Compound & Case & Functional & Remark & Result \\
\hline
gaseous Co(CO)3(NO) & name: tricarbonyl(nitrosyl)cobalt & CCSD(T)//ωB97X-D3(BJ) & - & VIE 8.51 eV \\
gaseous Co(CO)(NO)(thf) & name: carbonyl(nitrosyl)(tetrahydrofuran)cobalt & B2GP-PLYP-D3(BJ)//ωB97X-D3(BJ) & not checked against measurements & VIE 6.74 eV; adiabatic ionization energy (AIE) 6.36 eV; adiabatic electron affinity (optimised anion fragmented but still loosely held together) 1.13 eV \\
gaseous YCp2Br & name: bromobis(cyclopentadienyl)yttrium & r²SCAN-D4//ωB97X-D3(BJ) & not checked against measurements & VIE 7.89 eV; adiabatic ionization energy (AIE) 7.82 eV; VEA 0.54 eV; electron affinity E(optimized neutral) − E(optimized anion) 0.71 eV; vertical detachment energy of the anion 0.71 eV \\
gaseous Nb(CF3)Cl4 & name: tetrachloro(trifluoromethyl)niobium & r²SCAN-D4//ωB97X-D3(BJ) & not checked against measurements & VIE 10.38 eV; adiabatic ionization energy (AIE) 8.86 eV; VEA 2.45 eV; electron affinity E(optimized neutral) − E(optimized anion) 3.01 eV; vertical detachment energy of the anion 3.40 eV \\
gaseous SeH(NiPr2) & name: (diisopropylamido)hydridoselenium & PBE0-D3(BJ)//ωB97X-D3(BJ) & not checked against measurements & VIE 8.01 eV; adiabatic electron affinity (optimised anion fragmented but still loosely held together) 0.66 eV; vertical electron detachment energy of the weakly bound anionic fragment complex 2.45 eV \\
gaseous FeI2(CO)2 & name: dicarbonyldiiodoiron & r²SCAN-D4//ωB97X-D3(BJ) & not checked against measurements; a ground state's spin is unsure; this method's vertical and adiabatic electronic energies are in an impossible order, so at least one is poor & VIE 8.36 eV; adiabatic ionization energy (rearranged cation) 8.62 eV \\
gaseous ScCl2(NEt2) & name: dichloro(diethylamido)scandium & B2GP-PLYP-D3(BJ)//ωB97X-D3(BJ) & not checked against measurements & VIE 8.39 eV; adiabatic ionization energy (AIE) 7.85 eV; VEA 0.14 eV; electron affinity E(optimized neutral) − E(optimized anion) 0.97 eV; vertical detachment energy of the anion 1.24 eV \\